First-principles data

Calculations on a free-standing (112) slab of tetragonal (P42/nmc) Hf0.5Zr0.5O2 with 8 cation layers (indexed with a = 3.6 Å, b = 3.6 Å, c = 5.2 Å, alternating Hf/Zr layers, coverage of 5 H2O per 37 Å² surface cell on each side) with r²SCAN+rVV10 (remark: not checked against measurements; it may have no barrier to the lower form; some molecules are loosely bound and turn easily; sensitive to the arrangement of H; only metastable) yield an effective coordination number in cation layer 7, counted from the surface with the higher vacuum level of 6.1 and an effective coordination number in cation layer 8, counted from the surface with the higher vacuum level of 6.4.